Simulation summary

1. gas-phase reaction Lu(NMe2)3 → LuH(NMe2)2 + MeN=CH2: transition-state theory on ωB97M-V//PBE0-D3(BJ) (remark: not checked against measurements; the saddle lies below the separated products) lg(k∞/s⁻¹) at T = 200 °C -0.7, lg(k∞/s⁻¹) at T = 300 °C 2.7, lg(k∞/s⁻¹) at T = 400 °C 5.2
2. gas-phase reaction InMe2(nBu) → InHMe2 + C4H8, C4H8: 1-butene: transition-state theory on PBE0-D3(BJ) (remark: not checked against measurements) lg(k∞/s⁻¹) at T = 200 °C -3.1, lg(k∞/s⁻¹) at T = 300 °C -0.4, lg(k∞/s⁻¹) at T = 400 °C 1.6
3. gas-phase reaction ZnH(NiPr2) → ZnH2 + iPrN=CMe2: transition-state theory on ωB97M(2)//PBE0-D3(BJ) (remark: not checked against measurements) lg(k∞/s⁻¹) at T = 200 °C -5.1, lg(k∞/s⁻¹) at T = 300 °C -1.8, lg(k∞/s⁻¹) at T = 400 °C 0.5
4. gas-phase reaction P(vinyl)3 → PH(vinyl)2 + C2H2: transition-state theory on ωB97M(2)//PBE0-D3(BJ) (remark: not checked against measurements) lg(k∞/s⁻¹) at T = 200 °C -19.6, lg(k∞/s⁻¹) at T = 300 °C -13.8, lg(k∞/s⁻¹) at T = 400 °C -9.8